Calculated properties

- amorphous InGaZnO4 (cooled at 270 K/ps), In atom (bonded to 5 O; 3.55 Å from the defect) at an O vacancy (charge 0; the missing O was bonded to 1 In, 1 Ga and 2 Zn; nearest metals Ga at 1.5 Å, In at 1.9 Å, Zn at 2.2 Å, Zn at 2.5 Å and In at 3.5 Å): r2SCAN meta-GGA (remark: not checked against measurements; a learned potential made the glass; with the core hole its sign may differ) initial-state In 1s binding-energy shift (relative to its element's mean in the defect-free film) 0.33 eV, initial-state In 1s binding-energy shift (relative to the same atom without the defect) -0.01 eV